DFT results

crystal, symmetry, system, method, electron affinity (EA) [eV]
MoZnInF6(11-20) surface, P312, d_slab = 5.5 Å, r2SCAN, 3.43